Calculated properties

compound & space group & system & functional & remark & result \\
\hline
dissociation of adsorbed CCHCHCHCC into adsorbed CCCHCHCC and H on Mo(111) & - & - & RPBE//rev-vdW-DF2 & - & activation barrier from the adsorbed reactant 0.77 eV \\
amorphous indium gallium zinc oxide with an atomic ratio of In:Ga:Zn = 1:4:1 & - & Ga atom (neighbours O at 1.79, 1.85, 1.87 and 2.00 Å; nearest metal Ga at 2.91 Å; 3.93 Å from the defect) at an O vacancy (charge +1; the missing O was bonded to 3 Ga; nearest metals Ga at 1.7 Å, Ga at 1.9 Å, Ga at 2.6 Å, Zn at 3.4 Å and Ga at 3.4 Å) & r²SCAN & a learned potential made the glass; this form is never the stable one in HSE06 & net s spin on the atom (in its PAW sphere) -0.001 electrons; net p spin on the atom (in its PAW sphere) -0.002 electrons; net d spin on the atom (in its PAW sphere) 0.002 electrons \\
the gas-phase dissociation Al(CH2SiMe3)Cl2 → AlCl2 + CH2SiMe3 & - & - & ωB97M-V//ωB97X-D3(BJ) & not checked against measurements & bond dissociation energy at 0 K 3.76 eV \\
silicon (100)-(2×1) with a single chlorine on each dimer atom & - & etch step (*Si)2(*SiCl)SiCl → the surface without it + SiCl2(g) (SiCl2 leaving, with its neighbour's Cl), cell area 1.18 nm² & r²SCAN+rVV10 & this method missed its lab check on barriers; for the first to leave a perfect terrace; other bonds change too & overall barrier (largest rise from any state to a later one, desorption included) 5.61 eV \\
the Σ55 (9-52)[11-2] symmetric tilt grain boundary in bcc Nb & - & - & r²SCAN & not checked against measurements & work of separation to the crystal's plain, relaxed faces 3.63 J/m²; work of cleaving the perfect crystal on the boundary's planes 4.87 J/m² \\
Σ57 (227)[1-10] symmetric tilt grain boundary in fcc Ir & - & - & r²SCAN & may include another fault beside the boundary & shortest Ir-Ir distance 2.56 Å \\
lutetium thallium carbide Lu$_{3}$TlC & Pm$\bar{3}$m, No. 221 & structure optimized with r2SCAN & HSE06 + Boltzmann transport with a constant mean free path & the same calculation in r2SCAN missed its lab check; its Fermi surface is small, so slight doping could change this greatly & ordinary weak-field Hall coefficient at 295 K (negative if electron-like) -172 ×10⁻¹⁰ m³/C \\
fluorine incorporated in place of oxygen in the amorphous In$_{2}$O$_{3}$ network & - & O site initially coordinated by four In (2.12, 2.13, 2.26, 2.36 Å), Fermi level at the CBM, chemical potentials from ½F$_{2}$ and ½O$_{2}$ & DD-PBE0 & a learned potential made the glass; not checked against measurements; one site in one model & formation energy (charge +1) -1.09 eV; formation energy (charge -1) 2.05 eV \\